First-principles data

ZrCe3Rb3Se8 (#166) | r2SCAN+rVV10 | n-type DOS effective mass 0.63 m₀ | effective density of states in the conduction band at 300 K 1.3e+19 cm^-3 | spacing of the two lowest conduction bands in the spin channel of the CBM 0.20 eV | E_CBM(opposite spin) − E_CBM 0.08 eV | hole DOS effective mass 23 m₀ | valence-band effective DOS at 300 K 2.7e+21 cm^-3